DFT results

At the HSE06 on r2SCAN geometries level, a Zn atom (bonded to 4 O; 3.04 Å from the defect) at an O vacancy holding two H (charge +2; as one H on metal and a hydroxyl; the missing O was bonded to 3 In; nearest metals In at 2.0 Å, In at 2.1 Å, In at 2.3 Å, Zn at 3.1 Å and In at 3.2 Å) in a-InGaZnO₄ (remark: such values missed their lab check; a learned potential made the glass) shows a ⁶⁷Zn NQCC (C_Q) of 28.0 MHz.

At the LAK on r2SCAN geometries level, a Zn atom (bonded to 4 O at 1.90 to 2.04 Å) in amorphous In-Ga-Zn oxide (In:Ga:Zn = 2:1:2) (defect-free, quenched sample 3) (remark: such values missed their lab check; a learned potential made the glass) shows a ⁶⁷Zn NQCC (C_Q) of -18.0 MHz.

At the HSE06 on r2SCAN geometries level, a Zn atom (bonded to 3 O; to 4 O without the defect; 2.37 Å from the defect) at an O vacancy (charge +2; the missing O was bonded to 1 Ga and 3 Zn; nearest metals Ga at 2.1 Å, Zn at 2.4 Å, Zn at 2.4 Å, Zn at 2.6 Å and Zn at 2.9 Å) in amorphous mixed oxide of indium, gallium and zinc in the atomic proportions 1:3:6 (remark: such values missed their lab check; a learned potential made the glass; includes a lasting rearrangement of the glass) shows a ⁶⁷Zn NQCC (C_Q) of 57.1 MHz.

According to HSE06 on r2SCAN geometries, a Zn atom (bonded to 4 O; 3.80 Å from the defect) at interstitial H (charge -1; as H on metal; nearest metals Zn at 1.6 Å, In at 2.0 Å, Zn at 3.0 Å, Ga at 3.1 Å and Zn at 3.2 Å) in amorphous mixed oxide of indium, gallium and zinc in the atomic proportions 5:1:6 (remark: such values missed their lab check; a learned potential made the glass; usually not the lowest form at this charge) has a ⁶⁷Zn NQCC (C_Q) of -13.1 MHz.